crystal	symmetry	case	method	remark	defect formation energy [eV]
monoclinic Mo3 Te8 Ti1	Cm, No. 8	neutral tellurium monovacancy (site 2 of 4), 24-atom cell, chemical potentials of the pure elements	HSE06	doubtful: it includes the strain energy of another functional's geometry	3.2
monoclinic Cu1 Li5 O4	C2/m, No. 12	neutral lithium-on-copper antisite defect, 40-atom cell, chemical potentials of the pure elements	HSE06	doubtful: it includes the strain energy of another functional's geometry	1.2
orthorhombic Al6 Cu2 Ru1 W1	Amm2, No. 38	neutral ruthenium-on-aluminum antisite defect (site 1 of 6), 30-atom cell, chemical potentials of the pure elements	r²SCAN+D3(BJ)-ATM	-	0.4
CaZn4Al2	I4/mmm	neutral N interstitial, 28-atom cell, from the pure elements	SevenNet-0 (machine-learned potential)	-	0.2
triclinic Mg1 Pb2 S4 Sn1	P-1, No. 2	neutral magnesium self-interstitial, 32-atom cell, chemical potentials of the pure elements	r2SCAN	doubtful	1.0
trigonal Ba1 O8 S2 Zn1	P-3, No. 147	neutral sulfur monovacancy, 36-atom cell, chemical potentials of the pure elements	r2SCAN	-	13.7
rhombohedral Cd1 S3 Zn2	R3m, No. 160	neutral zinc monovacancy (site 1 of 2), 24-atom cell, chemical potentials of the pure elements	r²SCAN+D3(BJ)-ATM	-	4.5
Co5NiSe8	I-4m2	neutral Co vacancy (4-fold site), 28-atom cell, from the pure elements	PBEsol	-	0.5
trigonal Au1 Ca3 Ge2 Sn3	P31m, No. 157	neutral tin monovacancy, 27-atom cell, chemical potentials of the pure elements	r2SCAN	-	0.3
rhombohedral Cr1 Mn2 Te6 Ti1	R3, No. 146	neutral tellurium monovacancy (site 2 of 2), 30-atom cell, chemical potentials of the pure elements	SCAN+rVV10	doubtful: it includes the strain energy of another functional's geometry	1.7
trigonal Ba6 Rh1 Sb2	P31m, No. 157	neutral barium monovacancy (12-fold site), 27-atom cell, chemical potentials of the pure elements	SevenNet-0 (machine-learned potential)	-	1.0
monoclinic Pt2 Y3 Zn9	C2/m, No. 12	neutral yttrium monovacancy (next to 2 Pt and 14 Zn), 28-atom cell, chemical potentials of the pure elements	HSE06	doubtful: it includes the strain energy of another functional's geometry	3.3
BaSn2O3	Pca21	neutral O vacancy (site 2 of 3), 24-atom cell, from the pure elements	MACE-MPA-0 (machine-learned potential)	-	4.0
RuNi2Al3	P-3m1	neutral Ni vacancy, 36-atom cell, from the pure elements	optB88-vdW	doubtful: it includes the strain energy of another functional's geometry	0.9
Ta8Nb2C5	P-1	neutral Ta vacancy (site 2 of 4), 30-atom cell, from the pure elements	r2SCAN	-	5.4
rhombohedral Cr1 S8 Sb3	R-3m, No. 166	neutral chromium-on-antimony antisite defect, 24-atom cell, chemical potentials of the pure elements	rVV10	-	-1.2